First-principles data

Crystal, Space group, System, Functional, Remark, Result
Fe0.5Al0.5F3, "R-3c, rhombohedral", configurationally random alloy, r2SCAN+U, -, average magnitude of the local Fe spin moment (atomic spheres) 4.08 μB
pentacene (C22H14), "P21, monoclinic", "H monovacancy, 2a (0.28, 0.11, 0.93)", r2SCAN+rVV10 with HSE06 band edges, -, no. of unpaired electrons for defect charge 0 1; no. of unpaired electrons for defect charge -1 0.00
Sr5P8, "C2/m, monoclinic", "vacancy-mediated Sr self-diffusion, ion charge: 2, path: the easiest", r2SCAN+rVV10 on a learned potential's paths, -, diffusion barrier 1.54 eV
CaGaO(BO3), Ccc2, Be on B's site, r2SCAN with HSE06 band edges, -, charge-state transition level (+2/+1) referenced to the VBM 0.82 eV; charge-state transition level (+2/+1) under the CBM 5.03 eV; charge-state transition level (+1/0) referenced to the VBM 1.45 eV; charge-state transition level (+1/0) under the CBM 4.41 eV; charge-state transition level (0/-1) referenced to the VBM 1.67 eV; charge-state transition level (0/-1) under the CBM 4.19 eV
Cd5SeS4, "R3m, rhombohedral", -, r2SCAN+rVV10, -, minimum Cd–S interatomic distance 2.53 Å; minimum Cd–Se interatomic distance 2.61 Å
Mg4P6N12S, "I-43m, cubic", antisite S on the N sublattice, r2SCAN with HSE06 band edges, -, "zero-phonon line energy E_ZPL for capture of a hole by the defect with charge -1 3.90 eV; lattice reorganization energy λ (h⁺ capture, initial q = -1) 1.33 eV; mean phonon energy of the q → q + 1 hole-capture transition with q = -1 75 meV; classical barrier ΔEb for non-radiative hole capture in the -1 charge state 1.23 eV; Eem (radiative h⁺ capture, initial charge -1) 2.56 eV; photoluminescence linewidth at room temperature for recombination of a valence-band hole with the defect in charge state -1 0.79 eV"
WMg3O6(01-12) surface, "R-3, rhombohedral", "MgO2-terminated, with Mg beneath, from the bulk band edges", r²SCAN, -, E_vac − E_VBM 6.3 eV
rhombohedral Ca3SiO5, R3m, -, r²SCAN, -, minimum Si–O interatomic distance 1.62 Å; minimum Ca–O interatomic distance 2.31 Å
FeNi4S4(101) surface, "I-42m, tetragonal", "terminated by half a layer of Ni, with S, Ni, S and NiFe beneath", r²SCAN, -, E_surf 0.6 J/m^2
SnGe7Te8, "R3m, rhombohedral", "neutral Te monovacancy, 3a position, fractional coordinates 0, 0, 0.76, tellurium-rich environment", r2SCAN+rVV10, -, net magnetic moment change Δμ 0.0 μB
SbSiTe3, "R-3, rhombohedral", interstitial H, r2SCAN+rVV10 with HSE06 band edges, further charges may be stable, charge-state transition level (+1/-1) referenced to the VBM 0.10 eV; charge-state transition level (+1/-1) under the CBM 0.82 eV
BaIr2Al9, P6/mmm, dilute Sc solute, r²SCAN, it replaces Al; with a chemical potential of -0.39 eV for the replaced atom, heat of solution ΔH_sol from the pure element 0.16 eV
Zn2SnSe4, I-4, "Zn vacancy, site 2a at 0 0 0", r2SCAN+rVV10 with HSE06 band edges, further charges may be stable, no. of unpaired electrons for defect charge 0 0.00; no. of unpaired electrons for defect charge -1 1; no. of unpaired electrons for defect charge -2 0.00
half-Heusler ScAuSn, F-43m, "interstitial Sc, in the growth that favours it most", r2SCAN with HSE06 band edges, further charges may be stable, formation energy at the VBM for charge state +3 2.03 eV; formation energy at the VBM for charge state +2 2.17 eV; formation energy at the VBM for charge state +1 2.40 eV; formation energy at the VBM for charge state 0 2.69 eV
Pd2Sr2Ge(100) surface, "Fdd2, orthorhombic", "terminated by half a layer of Ge, with Sr beneath and, on the other side, terminated by half a layer of Ge, with SrPd, SrPd, Ge and SrPd beneath", r²SCAN, -, mean surface energy γ 0.85 J/m^2; mean tensile surface stress averaged over in-plane directions 1.0 N/m
double perovskite IrLa2LiO6(010) surface, -, "O-terminated, with O beneath", r²SCAN, -, E_surf 1.2 J/m^2